Computed values

LiGdHfO₄ [Pnma, #62]; r2SCAN+rVV10; calculated least direct gap: 4.98 eV
(0 0 1)-oriented AlPS₄ surface [I222, #23]; r2SCAN+rVV10; surface energy: 0.13 J/m2